Calculated properties

Compound & Case & Functional & Remark & Result \\
\hline
bare Ru(0001) & reaction [C5H14NSi]* + Cu(hfac)2 → hfac* + [C5H14NSi]Cu(hfac)* (Cu(hfac)2 = bis(hexafluoroacetylacetonato)copper) at a full inhibitor layer of (dimethylamino)trimethylsilane (bound by SiMe3(NMe2) → SiC5H14N* + ½ H2; 1.9 per nm²), 1.57 nm² cell, gas at 10 Pa & transition-state theory on optB88-vdW//r2SCAN+rVV10 & not checked against measurements; from a constrained structure, not a true saddle; the adsorbed precursor is ionized, so this holds only at about one per cell; with estimated vibrations & log10 of the rate constant of the reaction from the adsorbed state in s⁻¹ (250 °C) 4.2 \\
bare TiN(100) & reaction [C6H5S]* + Mo(CO)6 → [C6H5S]Mo(CO)5* + CO at a full inhibitor layer of benzenethiol (bound by PhSH → C6H5S* + ½ H2; 2.8 per nm²), less one molecule per cell,, 1.78 nm² cell & rev-vdW-DF2//r2SCAN+rVV10 & not checked against measurements & transition-state energy (relative to the separated reactants) 0.55 eV; reaction energy (from the separated reactants to the adsorbed products) 0.22 eV; reaction energy (from the separated reactants to the separated products) 0.04 eV \\
amorphous HfO2 with 6.7 OH per nm² & reaction [C3H3N2]H* + Hf(NMe2)4 → [C3H3N2]Hf(NMe2)3* + HNMe2 (Hf(NMe2)4 = tetrakis(dimethylamido)hafnium) at a full inhibitor layer of imidazole (bound by imidazole + OH* → C3H3N2* + H2O; 3.3 per nm²), less one molecule per cell,, 1.19 nm² cell & optB88-vdW//r2SCAN+rVV10 & not checked against measurements; one patch of a glass that a learned potential made; other bonds change too & reaction energy (from the separated reactants to the adsorbed products) -2.35 eV; reaction energy (from the separated reactants to the separated products) -1.82 eV \\
amorphous Si3N4 with 4.3 NH2 and 4.3 NH per nm² & tris(acetylacetonato)rhodium adsorbed, 2.33 nm² cell & r2SCAN+rVV10 & one patch of a glass that a learned potential made; the slab has a lower form & shortest distance from the molecule's O to the surface's H 2.22 Å; net Bader charge of the adsorbed molecule -0.02 e \\
2×1-reconstructed Ge(100) with both atoms of each dimer terminated by one H apiece & reaction Ge-H* + SiHCl3 → Ge-SiHCl2* + HCl, in-plane cell area 1.28 nm² & HSE06-D3(BJ)//r2SCAN+rVV10 & not checked against measurements & reaction energy (from the separated reactants to the adsorbed products) -0.05 eV; reaction energy (from the separated reactants to the separated products) 0.19 eV; desorption energy of the gaseous product 0.24 eV \\
bare Cu(111) & reaction Si(OH)(OtBu)3 → Si(OtBu)3* + OH* (Si(OH)(OtBu)3 = tris(tert-butoxy)(hydroxy)silane), 1.48 nm² cell & rev-vdW-DF2//r2SCAN+rVV10 & not checked against measurements & reaction energy (from the separated reactants to the adsorbed products, with the surface annealed) 0.18 eV \\
dried a-SiO$_{2}$ substrate with strained Si exposed at the surface and free OH at 1.4 groups/nm² & H2 adsorbed on a full inhibitor layer of aniline (bound by aniline → C6H6N* + H*; 1.4 per nm²), 1.45 nm² periodic slab, gas held at 10 Pa & transition-state theory on ωB97M-V//r2SCAN+rVV10 & r2SCAN+rVV10 missed its lab check on layers' densities and losses; one patch of a glass that a learned potential made; the slab has a lower form & log10 of the equilibrium fractional coverage by the intact molecule, ignoring reactions (250 °C) -8.0 \\
bare Co(0001) & reaction Ru(chd)(CO)3 → Ru(chd)(CO)2* + CO* (Ru(chd)(CO)3 = tricarbonyl(1,3-cyclohexadiene)ruthenium), 0.84 nm² cell & r2SCAN+rVV10 & this method missed its lab check on barriers; a lower path may exist; a structure isn't fully relaxed & activation barrier (from the adsorbed state) 0.31 eV; transition-state energy (relative to the separated reactants) -2.52 eV \\
0.50 ML O/Mo(110) in the (2×1) phase (3-fold hollow sites) & reaction Ru(tmm)(CO)3 → RuC6H6O2* + CO* (Ru(tmm)(CO)3 = tricarbonyl(trimethylenemethane)ruthenium) at a full inhibitor layer of butanethiol (bound by BuSH → C4H9S* + ½ H2; 5.0 per nm²), less one molecule per cell,, 1.82 nm² periodic slab, gas held at 10 Pa & transition-state theory on r2SCAN+rVV10 & not checked against measurements; a higher saddle may lie on the way; an unconfirmed saddle; the product can fall back, so it assumes a further step that takes 1 s; the reference layer relaxed to a lower form; with estimated vibrations & log10 of the net rate per site in s⁻¹, ignoring competing reactions (150 °C) -22.1; log10 of the net rate per site in s⁻¹, ignoring competing reactions (250 °C) -20.3; log10 of the net rate per site in s⁻¹, ignoring competing reactions (350 °C) -19.5 \\
clean W(110) & reaction [C11H26NSi]* + Hf(NMe2)4 → NMe2* + [C11H26NSi]Hf(NMe2)3* (Hf(NMe2)4 = tetrakis(dimethylamido)hafnium) at a full inhibitor layer of (dimethylamino)dimethyl(octyl)silane (bound by SiMe2(nOct)(NMe2) → SiC11H26N* + CH3*; 1.3 per nm²), in-plane cell area 1.48 nm² & optB88-vdW//r2SCAN+rVV10 & not checked against measurements; from a constrained structure, not a true saddle; its electronic state is in doubt & activation barrier (from the adsorbed state) 2.87 eV \\
hydroxylated monoclinic ZrO2(-111), with 4.5 bridging OH per nm², carrying the product of Ru(C6H6)(chd) → Ru(C6H6)* + chd & reaction Ru(C6H6)* + H2 → Ru(H2)* + C6H6 (with the co-reactant's H-H bond parted), 1.33 nm² periodic slab, gas held at 10 Pa & transition-state theory on rev-vdW-DF2//r2SCAN+rVV10 & not checked against measurements; a lower path may exist; the adsorbed product is no minimum & log10 of the net rate per site in s⁻¹, ignoring competing reactions (150 °C) -11.3; log10 of the net rate per site in s⁻¹, ignoring competing reactions (250 °C) -7.9; log10 of the net rate per site in s⁻¹, ignoring competing reactions (350 °C) -5.7; log10 of the net rate per site in s⁻¹, ignoring competing reactions (450 °C) -4.1 \\
clean Pt(111) & MoCl5 adsorbed on a full inhibitor layer of butylphosphonic acid (bound by BuPO3H2 → PC4H10O3* + ½ H2; 4.8 per nm²), in-plane cell area 1.67 nm² & rev-vdW-DF2//r2SCAN+rVV10 & not checked against measurements & molecular adsorption energy (negative if bound) -0.80 eV \\
amorphous Al$_{2}$O$_{3}$ with 7.2 OH/nm² & reaction O-H* + MoF6 → O-MoF5* + HF at a full inhibitor layer of bis(dimethylamino)dimethylsilane (bound by SiMe2(NMe2)2 + H* → SiC4H12N* + C2H7N; 1.8 per nm²), less one molecule per cell,, in-plane cell area 1.11 nm² & rev-vdW-DF2//r2SCAN+rVV10 & not checked against measurements; one patch of a glass that a learned potential made; the slab has a lower form & shift of the transition-state energy by the inhibitor (inhibited less uninhibited surface, each at its best site) 0.01 eV \\
AlN(0001), with NH2 on three in four of the top Al atoms and NH3 on the rest, carrying the product of RuCpEt(CO)2 → Ru(C5H5)Et(CO)* + CO & reaction Ru(C5H5)Et(CO)* + H2 → RuH(C5H5)(CO)* + C2H6, 1.00 nm² cell & ωB97M-V//r2SCAN+rVV10 & not checked against measurements; the polar slab has an unscreened field; the precursor's own reaction is doubtful & reaction energy (from the separated reactants to the separated products) -1.01 eV \\
silicon (100)-(2×1) surface in which every dimer carries one NH$_{2}$ group and one hydrogen atom (NH$_{2}$ always on the same side of the row) & bis(ethylcyclopentadienyl)ruthenium adsorbed on a full inhibitor layer of butanethiol (bound by BuSH + NH2* → C4H9S* + NH3; 3.4 per nm²), in-plane cell area 1.18 nm² & transition-state theory on optB88-vdW//r2SCAN+rVV10 & not checked against measurements; with estimated vibrations & Arrhenius activation energy of molecular desorption (250 °C) 0.78 eV; log10 of the rate constant of molecular desorption in s⁻¹ (150 °C) 8.9; log10 of the rate constant of molecular desorption in s⁻¹ (250 °C) 10.7; log10 of the rate constant of molecular desorption in s⁻¹ (350 °C) 11.9 \\
amorphous WO$_{3}$, OH coverage 4.1 nm⁻² (native WOx model) & reaction O-H* + MoO2Cl2 → O-MoO2Cl* + HCl at a full inhibitor layer of 3-hexyne (bound by hexyne + H* → C6H11*; 2.7 per nm²), 1.46 nm² periodic slab, gas held at 10 Pa & transition-state theory on optB88-vdW//r2SCAN+rVV10 & not checked against measurements; from a constrained structure, not a true saddle; one patch of a glass that a learned potential made; with estimated vibrations & Arrhenius activation energy of the reaction from the adsorbed state (400 °C) 1.61 eV; log10 of the rate constant of the reaction from the adsorbed state in s⁻¹ (400 °C) -0.3; log10 of the reverse rate constant in s⁻¹ (400 °C) 8.5; log10 of the reaction probability per collision (400 °C) -12.8 \\
a-MoO$_{3}$ with 4.1 OH/nm² (Mo native oxide model) & reaction O-H* + Ru(EtCp)(dmpd) → O-Ru(EtCp)* + Hdmpd (Ru(EtCp)(dmpd) = (2,4-dimethylpentadienyl)(ethylcyclopentadienyl)ruthenium), in-plane cell area 1.46 nm² & HSE06-D3(BJ)//r2SCAN+rVV10 & not checked against measurements; one patch of a glass that a learned potential made & reaction energy (from the separated reactants to the separated products) -0.52 eV \\
uncovered cubic TaN(100) in a distorted form & reaction Mo(C6H6)2 → C12H11Mo* + H* (by C-H scission, on the surface's metal atoms), 1.54 nm² periodic slab, gas held at 10 Pa & transition-state theory on r2SCAN+rVV10 & this method missed its lab check on sticking probabilities; a lower, reacted state exists; a structure isn't fully relaxed; the ideal slab's distortion is peculiar to this cell; the saddle may be that of another motion; with estimated vibrations & log10 of the prefactor of the reaction from the adsorbed state in s⁻¹ (250 °C) 11.9; log10 of the rate constant of the reaction from the adsorbed state in s⁻¹ (250 °C) -5.6 \\